Computed values

Formula, Symmetry, Theory, Result
fluorite-type CuAl₂(110) surface, -, DFT-PBEsol, specific surface energy 1.4 J m⁻²
SrSe3, P-4, r2SCAN+rVV10, ΔE_f -1.1 eV atom⁻¹
CuTaSe2, P63mc, DFT-HSE06, computed band gap E_g 0.3 eV
Na₂TiSe₃, C2/m, r2SCAN+rVV10, bulk elastic modulus 42 GPa
LaPr₄Ga, P-3m1, DFT-r2SCAN, ΔE_f -0.1 eV atom⁻¹
FePdP, P4/nmm, DFT-r2SCAN, largest atom-resolved magnetic moment 2.10 μB; saturation magnetisation μ_0M_s 0.00 T; absolute spin polarisation at the Fermi level 0.00 %; energy gain of the FM state over the most stable alternative spin configuration -222 meV per magnetic atom
Sr₁₅LaBi₁₂Br₄, Im-3m, r2SCAN+rVV10, net magnetic moment μ 0.0 μ_B/atom
NdTiNbO₆, P3, DFT-r2SCAN, crystallographic density D_x 5.32 g/cm³; decomposition energy (negative if stable) 39 meV per atom